According to r²SCAN, Ti3MnC2As2 (#156) has an electrons per atom (filled shells, As 4s) of 1.6, a band centre from the Fermi level (filled shells, As 4s) of -11.43 eV, an electrons per atom (filled shells, As 4p) of 3.7 and a band centre from the Fermi level (filled shells, As 4p) of -3.59 eV.
At the r²SCAN level, Ni3GaB (#194) shows a mean Bader basin volume (Ni) of 11.0 Å³, a mean Bader basin volume (Ga) of 12.3 Å³ and a mean Bader basin volume (B) of 6.5 Å³.